Calculated properties

* MnCoZn4 (Immm): MACE-MPA-0 (machine-learned potential) (remark: without LO-TO splitting) maximum zone-center phonon frequency (no LO-TO splitting) 234 cm-1
* MnFe2 intermetallic (Cmcm): DFT (PBEsol) (remark: without LO-TO splitting) maximum zone-center phonon frequency (no LO-TO splitting) 324 cm-1
* C4H11NO2Te (Pmn21): r2SCAN+D3(BJ) (remark: without LO-TO splitting) maximum zone-center phonon frequency (no LO-TO splitting) 3319 cm-1
* AuPbSb (F-43m): PET-OMat-S (machine-learned potential) (remark: without LO-TO splitting) maximum zone-center phonon frequency (no LO-TO splitting) 79 cm-1
* Ag2CuAu3 (P3m1): PET-MAD-S 1.6 (machine-learned potential) (remark: without LO-TO splitting) maximum zone-center phonon frequency (no LO-TO splitting) 200 cm-1
* palladium silicide (Pd3Si) (Pm-3m): HSE06 hybrid DFT (remark: without LO-TO splitting) maximum zone-center phonon frequency (no LO-TO splitting) 245 cm-1
* magnesium cerium platinum phosphide (MgCePt2P2) (P-3m1): PET-OMat-S (machine-learned potential) (remark: without LO-TO splitting) maximum zone-center phonon frequency (no LO-TO splitting) 298 cm-1
* cesium sodium ytterbium fluoride (Cs2NaYbF6) (Fm-3m): DFT (PBEsol) (remark: without LO-TO splitting) maximum zone-center phonon frequency (no LO-TO splitting) 484 cm-1